Calculated properties

r2SCAN run on moissanite-6H (SiC), started as P63mc (form 2) finished: total energy with respect to the P63mc structure (form 1) = -0.21 meV/atom
PBE run on Zn2SSe in P-4m2, No. 115, +2.4% uniaxial strain along [001] finished: lattice parameter along the a axis = 3.921 Å, lattice constant c = 5.722 Å, calculated density = 4.563 g cm⁻³, nearest-neighbor distance averaged over all atoms = 2.407 Å, minimum first-shell coordination distance d_min of Se = 2.470 Å, d_max from Se to its first coordination shell = 2.470 Å
PET-OMAD-S (machine-learned potential) run on GeSi6C7 in R3m finished: E_form = -0.17 eV per atom
mBJ run on ScInN2 in P3m1, No. 156 finished: computed minimum direct band gap = 2.376 eV